Calculations on Sc₄IrCuAuIn in P2/m with DFT-r2SCAN yield a mean distance from Cu to its 14 nearest neighbours of 3.094 Å and a mean distance from Au to its 14 nearest neighbours of 3.121 Å.

Calculations on Ru3Cu2Al5 in P2/m with DFT-r2SCAN yield a mean distance from Cu to its 14 nearest neighbours of 2.755 Å.